{"compound": "monoclinic BiSb3SeTe5", "space_group": "Cm", "system": "(010) facet, 4.3 Å slab", "method": "PBE", "electron affinity [eV]": 3.50}
{"compound": "w-AlN", "system": "neutral V_N, supercell of 36 atoms", "method": "PBEsol", "computed widest gap near the Fermi level [eV]": 2.728, "computed gap between filled and empty levels [eV]": 0.000, "experiment": "undoped AlN (P63mc): band gap 6.0 eV (direct)"}
{"compound": "zinc-blende Si0.5Ge0.5", "method": "LDA", "computed band gap [eV]": 0.52, "experiment": "Si0.5Ge0.5 (alloy, amorphous): optical gap 1.43 eV (film, hydrogenated a-Si,Ge:H, about 50 at.% Ge, magnetron sputtered, Tauc plot)"}
{"compound": "Zn2SeS", "space_group": "P-4m2", "method": "SevenNet-l3i5 (machine-learned potential)", "shear modulus (Hill average) [GPa]": 25.52, "Young's modulus (Hill average) [GPa]": 67.69, "elastic constant C11 [GPa]": 106.2, "elastic constant C12 [GPa]": 33.83, "elastic constant C13 [GPa]": 54.49, "elastic constant C33 [GPa]": 86.09}
{"compound": "W4S7Se", "space_group": "P3m1", "system": "neutral W vacancy (site 1 of 4), 48-atom cell", "method": "LDA", "remark": "doubtful", "net spin moment of the cell [μB]": 0.142, "largest spin moment on one atom [μB]": 0.022}
{"compound": "tetragonal SrN2", "space_group": "I4/mmm", "method": "PBEsol", "density of states within about 0.2 eV of the Fermi level [states/eV per atom]": 0.514, "mean Fermi velocity [10⁵ m/s]": 5.043}
{"compound": "trigonal InGa2SbAs2", "space_group": "P3m1", "system": "neutral V_Sb, 24-atom supercell, elemental reference states", "method": "PBE+D3", "formation energy [eV]": 2.54}
{"compound": "cubic ordered Al2Mg0.5Zn0.5O4", "space_group": "F-43m", "method": "r2SCANh", "computed band gap [eV]": 5.93}
{"compound": "monoclinic ordered Zr0.25Ti0.75O2", "space_group": "Pm", "system": "neutral V_O (site 5 of 8), 24-atom supercell, elemental reference states", "method": "MACE-MPA-0 (machine-learned potential)", "remark": "doubtful", "formation energy [eV]": 5.71}
{"compound": "hexagonal ordered Si0.5Sn0.5", "space_group": "P63mc", "system": "(10-10) facet, film thickness: 3.7 Å, termination: H", "method": "PBE", "electron affinity [eV]": 3.41}
{"compound": "monoclinic ordered Sb2Se1.5Te1.5", "space_group": "C2/m", "system": "(010) facet, 4.2 Å slab", "method": "PBEsol", "mean distance to the nearest neighbour [Å]": 2.638, "distance between the film's outermost nuclei [Å]": 3.984, "shortest distance between two atoms [Å]": 2.543}
{"compound": "monoclinic ordered Sn0.1Si0.4Ge0.5", "space_group": "Cm", "system": "B_Si (site 1 of 4), 1 in every 12 substituted", "method": "PBEsol", "computed gap between filled and empty levels [eV]": 0.000, "computed widest gap near the Fermi level [eV]": 0.204}